First-principles data

[HSE06 ΔSCF on r2SCAN+rVV10 geometries] hydroxylated monoclinic ZrO₂(1̄11) surface (4.5 bridging OH/nm²), surface Zr atom (bonded to 6 O, and to O of the adsorbate; 1.5 Å below the adsorbate-free surface's top heavy atom; one of 2 alike) beside reacted 2,2,6,6-tetramethyl-3,5-heptanedione (enol) (split into C11H19O2 (on Zr) and H (on O)), coverage 0.56 × 10¹⁴ cm⁻² (remark: its lab check passed, but had no case like this; its calibration, in a metal, may not carry over; other products may be lower; less sure for a transition metal in a compound): Zr 3d5/2 core ionization energy (relative to the vacuum level of the surface with no adsorbate, calibrated using one experimental peak) = 186.15 eV
[HSE06-D3(BJ)//r2SCAN+rVV10] hydroxylated anatase TiO₂(001) with 4.7 terminal OH/nm², reaction O-H* + (O)2Ti(NMe2)2* → (O)3Ti(NMe2)* + HNMe2 (later ligand exchange; following O-H* + Ti(NMe2)4 → O-Ti(NMe2)3* + HNMe2 and then O-H* + O-Ti(NMe2)3* → (O)2Ti(NMe2)2* + HNMe2; the grafted Ti is bonded to two O of the surface), 1.28 nm² simulation cell (remark: r2SCAN+rVV10 missed its lab check on barriers; a lower path may exist; the proton has already passed before the step; the starting fragment isn't quite the equation's): reaction barrier, largest energy increase from a minimum to a saddle = 0.73 eV
[r2SCAN+rVV10//rev-vdW-DF2] the reaction Ir(cod)(Cp)* + O* → Ir(cyclo[CCH2CH2CHCHCH2CH2CH])(Cp)* + OH* on Ir(211), cod: 1,5-cyclooctadiene (remark: this method puts whole depositions too far uphill; an adsorbate's ring lies on the surface, and has nearly left its metal): ΔE of reaction with adsorbates at infinite separation = -1.28 eV
[RPBE at r2SCAN's lattice] zinc-blende CdTe (space group F4̄3m, cubic), defect pair of As at the Te position and P at the Te position, charge +1, Cs symmetry, local vibrational mode: the 3rd highest of 4: ω_harm (64-site cell, 1 k-point) = 250 cm^-1
[DFT-HSE06] Si vacancy (V_Si) near the SiO₂/4H-SiC(112̄0) interface, in 4H-SiC, 5.3 Å from interface 1, site coordinated by 4 C (remark: one site in one model): total spin magnetisation in charge state -4 = 0.00 μ_B, smallest C-C interatomic distance across the vacant site (charge state -4) = 3.36 Å
[r2SCAN+rVV10] 2-atom aluminum cluster adsorbed on the α-cristobalite SiO₂(101) surface bearing 2.4 trimethylsiloxy and 2.4 OH groups per nm², most favorable adsorption geometry found, cluster unreacted with the surface (remark: this method missed its lab check; may include a change of the surface itself; an atom lies within the surface; includes the cost of raising sunken adatoms to the surface): per-atom dissociation energy of the supported cluster into isolated adatoms = 0.33 eV, energy required to detach a single atom from the cluster onto the bare surface as an isolated adatom = 0.66 eV
[DFT-HSE06] As on Si's site near the interface of pseudomorphic Si0.75Ge0.25 on Si(001), 2.0 Å into the Si from interface 1, at a site bonded to 4 Si (remark: one site in one model): total spin magnetisation in charge state +1 = 0.00 μ_B, nearest-neighbour distance of the As atom (As–Si), q = +1 = 2.418 Å, IAO-based partial atomic charge on As at total charge +1 = 0.02 e
[HISS] H_i in amorphous InGaZnO₄ generated with a cooling rate of 270 K/ps, N = 168 atoms, sample 7, EF − E_CBM = 0, with respect to ½H₂ (remark: a learned potential made the glass; not checked against measurements; includes a lasting rearrangement of the glass): formation energy of a hydroxyl with two nearby trapped electrons at the most stable site in charge state -1 = 0.10 eV